{"formula": "amorphous In₂O₃ (a-In₂O₃)", "case": "In atom (bonded to 6 O; 3.81 Å from the defect) at an O vacancy holding one H (charge +1; as H on metal; the missing O was bonded to 3 In; nearest metals In at 2.2 Å, In at 2.2 Å, In at 2.3 Å, In at 3.8 Å and In at 3.8 Å)", "xc": "DFT-r2SCAN", "remark": "such values missed their lab check, which had only other elements; a learned potential made the glass", "quadrupole coupling C_Q of ¹¹⁵In [MHz]": 166, "field-gradient asymmetry η": 0.67}
{"formula": "a-In-Zn-O (cation ratio In:Zn = 5:1)", "case": "In atom (bonded to 4 O; 3.94 Å from the defect) at an O vacancy holding one H (charge +1; as H on metal; the missing O was bonded to 4 In and 1 Zn; nearest metals Zn at 1.9 Å, In at 2.4 Å, In at 2.6 Å, In at 2.8 Å and In at 2.8 Å)", "xc": "LAK on r2SCAN geometries", "remark": "such values missed their lab check, which had only other elements; a learned potential made the glass", "quadrupole coupling C_Q of ¹¹⁵In [MHz]": 311}
{"formula": "low-density amorphous InGaZnO₄ (5.24 g/cm³)", "case": "In atom (neighbours O at 2.08, 2.09, 2.16 and 2.16 Å; H at 1.87 Å; nearest metal Ga at 3.17 Å; 1.87 Å from the defect) at an O vacancy holding one H (charge +1; as H on metal; the missing O was bonded to 2 In and 1 Ga; nearest metals In at 2.0 Å, Ga at 2.0 Å, In at 2.1 Å, Ga at 3.0 Å and In at 3.5 Å)", "xc": "DFT-r2SCAN", "remark": "such values missed their lab check, which had only other elements; a learned potential made the glass; the sign means little, as η is near 1", "quadrupole coupling C_Q of ¹¹⁵In [MHz]": -262, "field-gradient asymmetry η": 0.94}
{"formula": "amorphous In-Ga oxide (In:Ga = 3:1)", "case": "In atom (with a share of the trapped electrons; neighbours O at 2.11, 2.11, 2.26 and 2.42 Å; nearest metal Ga at 2.74 Å; 1.66 Å from the defect) at an O vacancy holding one H (charge -1; as H on metal; the missing O was bonded to 3 In and 1 Ga; nearest metals Ga at 1.3 Å, In at 1.7 Å, In at 2.6 Å, In at 2.6 Å and In at 3.7 Å)", "xc": "HSE06 on r2SCAN geometries", "remark": "such values missed their lab check, which had only other elements; a learned potential made the glass; metals trap two of the electrons, and in HSE06 such forms are almost never as stable as charge +1", "quadrupole coupling C_Q of ¹¹⁵In [MHz]": -303, "field-gradient asymmetry η": 0.61}
{"formula": "amorphous 3:1:1 indium-gallium-zinc oxide", "case": "In atom (bonded to 5 O at 2.09 to 2.18 Å), pristine structure from quench run 3", "xc": "LAK on r2SCAN geometries", "remark": "such values missed their lab check, which had only other elements; a learned potential made the glass", "quadrupole coupling C_Q of ¹¹⁵In [MHz]": 138}
{"formula": "amorphous 1:3:2 indium-gallium-zinc oxide", "case": "In atom (bonded to 5 O at 2.08 to 2.21 Å), pristine structure from quench run 7", "xc": "HSE06 on r2SCAN geometries", "remark": "such values missed their lab check, which had only other elements; a learned potential made the glass", "quadrupole coupling C_Q of ¹¹⁵In [MHz]": 270}
{"formula": "a-In-Zn-O (cation ratio In:Zn = 1:1)", "case": "In atom (bonded to 6 O at 2.02 to 2.41 Å), pristine structure from quench run 4", "xc": "r2SCAN with semicore states", "remark": "such values missed their lab check, which had only other elements; a learned potential made the glass", "quadrupole coupling C_Q of ¹¹⁵In [MHz]": -354}
{"formula": "amorphous 10:1:1 indium-gallium-zinc oxide", "case": "In atom (bonded to 5 O; to 6 O without the defect; 2.26 Å from the defect) at an O vacancy (charge +2; the missing O was bonded to 3 In; nearest metals In at 2.3 Å, In at 2.5 Å, In at 3.0 Å, In at 3.2 Å and In at 3.5 Å)", "xc": "DFT-r2SCAN", "remark": "such values missed their lab check, which had only other elements; a learned potential made the glass", "quadrupole coupling C_Q of ¹¹⁵In [MHz]": -225, "field-gradient asymmetry η": 0.83}
{"formula": "amorphous In-Ga-Zn oxide (In:Ga:Zn = 2:1:1)", "case": "In atom (bonded to 5 O; 3.12 Å from the defect) at interstitial H (charge -1; as H on metal; nearest metals Ga at 1.9 Å, In at 2.0 Å, Zn at 2.5 Å, In at 3.0 Å and In at 3.1 Å)", "xc": "DFT-r2SCAN", "remark": "such values missed their lab check, which had only other elements; a learned potential made the glass; usually not the lowest form at this charge", "quadrupole coupling C_Q of ¹¹⁵In [MHz]": 179, "field-gradient asymmetry η": 0.81}
{"formula": "amorphous 4:2:3 indium-gallium-zinc oxide", "case": "In atom (bonded to 5 O at 2.02 to 2.61 Å), pristine structure from quench run 2", "xc": "HSE06 on r2SCAN geometries", "remark": "such values missed their lab check, which had only other elements; a learned potential made the glass", "quadrupole coupling C_Q of ¹¹⁵In [MHz]": 217}
{"formula": "amorphous 2:1:2 indium-gallium-zinc oxide", "case": "In atom (bonded to 6 O; 3.85 Å from the defect) at an O vacancy holding one H (charge -1; as H on metal; the missing O was bonded to 2 Ga and 1 Zn; nearest metals Zn at 1.7 Å, Ga at 1.8 Å, Ga at 2.6 Å, Zn at 2.9 Å and In at 3.2 Å)", "xc": "DFT-r2SCAN", "remark": "such values missed their lab check, which had only other elements; a learned potential made the glass; it may ionize in a larger cell; metals trap two of the electrons, and in HSE06 such forms are almost never as stable as charge +1; includes a lasting rearrangement of the glass", "quadrupole coupling C_Q of ¹¹⁵In [MHz]": -141, "field-gradient asymmetry η": 0.25}
{"formula": "a-In-Ga-O (cation ratio In:Ga = 1:2)", "case": "In atom (neighbours O at 2.10, 2.14, 2.16, 2.18, 2.19 and 2.27 Å; nearest metal Ga at 3.10 Å; 3.06 Å from the defect) at interstitial H (charge +1; as a hydroxyl; nearest metals Ga at 2.4 Å, Ga at 2.5 Å, In at 2.6 Å, In at 2.9 Å and In at 3.1 Å)", "xc": "HSE06 on r2SCAN geometries", "remark": "such values missed their lab check, which had only other elements; a learned potential made the glass; the sign means little, as η is near 1", "quadrupole coupling C_Q of ¹¹⁵In [MHz]": -154, "field-gradient asymmetry η": 0.95}
{"formula": "a-In-Zn-O (cation ratio In:Zn = 1:2)", "case": "In atom (bonded to 5 O; to 6 O without the defect; 3.33 Å from the defect) at interstitial H (charge -1; as H on metal; nearest metals Zn at 1.6 Å, Zn at 1.8 Å, Zn at 2.3 Å, Zn at 3.1 Å and In at 3.3 Å)", "xc": "DFT-r2SCAN", "remark": "such values missed their lab check, which had only other elements; a learned potential made the glass; usually not the lowest form at this charge; includes a lasting rearrangement of the glass", "quadrupole coupling C_Q of ¹¹⁵In [MHz]": 88, "field-gradient asymmetry η": 0.65}
{"formula": "amorphous 5:1:6 indium-gallium-zinc oxide", "case": "In atom (bonded to 5 O; 3.62 Å from the defect) at an O vacancy holding one H (charge -1; as H on metal; the missing O was bonded to 1 In, 1 Ga and 2 Zn; nearest metals Zn at 2.0 Å, In at 2.1 Å, Zn at 2.3 Å, Ga at 2.4 Å and Zn at 2.9 Å)", "xc": "HSE06 on r2SCAN geometries", "remark": "such values missed their lab check, which had only other elements; a learned potential made the glass; it may ionize in a larger cell; metals trap two of the electrons, and in HSE06 such forms are almost never as stable as charge +1", "quadrupole coupling C_Q of ¹¹⁵In [MHz]": 91}
{"formula": "a-In-Ga-O (cation ratio In:Ga = 2:1)", "case": "In atom (bonded to 6 O at 2.09 to 2.46 Å), pristine structure from quench run 1", "xc": "LAK on r2SCAN geometries", "remark": "such values missed their lab check, which had only other elements; a learned potential made the glass", "quadrupole coupling C_Q of ¹¹⁵In [MHz]": 275}
{"formula": "amorphous 2:2:1 indium-gallium-zinc oxide", "case": "In atom (bonded to 6 O at 2.12 to 2.34 Å) (the lower in coupling of 2 such), pristine structure from quench run 7", "xc": "r2SCAN with semicore states", "remark": "such values missed their lab check, which had only other elements; a learned potential made the glass", "quadrupole coupling C_Q of ¹¹⁵In [MHz]": 138}
{"formula": "amorphous 1:1:2 indium-gallium-zinc oxide", "case": "In atom (bonded to 6 O at 2.10 to 2.30 Å), pristine structure from quench run 1", "xc": "r2SCAN with semicore states", "remark": "such values missed their lab check, which had only other elements; a learned potential made the glass", "quadrupole coupling C_Q of ¹¹⁵In [MHz]": 193}
{"formula": "amorphous 3:1:2 indium-gallium-zinc oxide", "case": "In atom (bonded to 6 O at 2.13 to 2.40 Å), pristine structure from quench run 7", "xc": "DFT-r2SCAN", "remark": "such values missed their lab check, which had only other elements; a learned potential made the glass", "quadrupole coupling C_Q of ¹¹⁵In [MHz]": 209, "field-gradient asymmetry η": 0.75}
{"formula": "a-In-Zn-O (cation ratio In:Zn = 1:3)", "case": "In atom (bonded to 5 O at 2.08 to 2.21 Å), pristine structure from quench run 3", "xc": "HSE06 on r2SCAN geometries", "remark": "such values missed their lab check, which had only other elements; a learned potential made the glass; the sign means little, as η is near 1", "quadrupole coupling C_Q of ¹¹⁵In [MHz]": 161}
{"formula": "amorphous In-Ga-Zn oxide (In:Ga:Zn = 1:2:1)", "case": "In atom (with a share of the trapped electrons; neighbours O at 2.10, 2.16 and 2.35 Å; nearest metal Zn at 2.76 Å; 2.58 Å from the defect) at interstitial H (charge -1; as a hydroxyl; nearest metals Ga at 2.4 Å, Zn at 2.5 Å, Zn at 2.5 Å, In at 2.6 Å and Ga at 2.8 Å)", "xc": "LAK on r2SCAN geometries", "remark": "such values missed their lab check, which had only other elements; a learned potential made the glass; metals trap two of the electrons, and in HSE06 such forms are almost never as stable as charge +1", "quadrupole coupling C_Q of ¹¹⁵In [MHz]": 411, "field-gradient asymmetry η": 0.84}
{"formula": "amorphous In-Ga-Zn oxide (In:Ga:Zn = 1:1:4)", "case": "In atom (bonded to 5 O; 2.86 Å from the defect) at interstitial H (charge -1; as a hydroxyl; nearest metals Zn at 2.2 Å, Zn at 2.4 Å, Zn at 2.4 Å, Ga at 2.6 Å and In at 2.9 Å)", "xc": "HSE06 on r2SCAN geometries", "remark": "such values missed their lab check, which had only other elements; a learned potential made the glass; it may ionize in a larger cell; metals trap two of the electrons, and in HSE06 such forms are almost never as stable as charge +1", "quadrupole coupling C_Q of ¹¹⁵In [MHz]": 334}
{"formula": "amorphous In-Ga-Zn oxide (In:Ga:Zn = 5:1:3)", "case": "In atom (bonded to 6 O; 3.05 Å from the defect) at interstitial H (charge +1; as a hydroxyl; nearest metals Zn at 2.4 Å, In at 2.7 Å, In at 2.9 Å, In at 2.9 Å and In at 2.9 Å)", "xc": "DFT-r2SCAN", "remark": "such values missed their lab check, which had only other elements; a learned potential made the glass; includes a lasting rearrangement of the glass", "quadrupole coupling C_Q of ¹¹⁵In [MHz]": -209, "field-gradient asymmetry η": 0.29}